Simulation summary

short-circuited metal-insulator-metal stack of hexagonal wurtzite GaN(0001) with RuO2-terminated SrRuO3(001) on both sides, 8 cation planes, cubic perovskite SrRuO3 electrodes pseudomorphically strained to the film, single domain; spin-polarized r2SCAN+rVV10 on geometries relaxed without spin (remark: the same calculation in HSE06 missed its lab check; an electrode reconstructed; an interface reacted; in GaN, electron barriers came out too high and hole barriers too low); electron barrier Φe at the interface with negative bound polarization charge 1.58 eV; electron barrier Φe at the interface with positive bound polarization charge 0.33 eV; p-type SBH (polarization away from the interface) 0.75 eV; hole barrier Φh at the interface with positive bound polarization charge 2.00 eV
a free-standing (001) film of 6 cation layers cut from polar orthorhombic (Pca21) Hf0.5Zr0.5O2, polar axis c, Hf and Zr in alternate planes, with 1 × (Cl⁻ added on the positive face and H⁺ added on the negative face) per 26 Å² cell; one-shot HSE06 on r2SCAN+rVV10 orbitals and geometries (remark: not checked against measurements; rough, as the bare film leaves this phase); HCl uptake energy of the bare film, normalised to the number of charge pairs placed on its faces (negative if favourable) -0.695 eV
reconstructed adsorbate-free β-Si3N4(0001), one impact of a neutral 50 eV Ar atom, normal incidence, impact line 1.78 Å from a N atom 0.8 Å below the top and 0.46 Å from a Si atom 1.9 Å below the top, slab at 0 K; r2SCAN molecular dynamics (remark: one trajectory, not a mean); maximum depth d_max of Ar below the topmost host atom (negative above it) 1.11 Å; projectile–N d_min over the whole run 1.81 Å; projectile–Si d_min over the whole run 1.40 Å; energy of the most energetic Si recoil in the target 14.96 eV; energy of the most energetic N recoil in the target 10.59 eV
an antiparallel bilayer of CdI2-type ZnBr2 on ZrSe2 sliding from AbC AcB to AbC BaC stacking, sites lettered from the bottom, anions in capitals, strained to a common lattice; r2SCAN+rVV10 (remark: not checked against measurements; rough, as the fitted sliding curve is poor; the shear stress is rough); ideal interlayer shear strength for sliding from AbC AcB stacking 300 MPa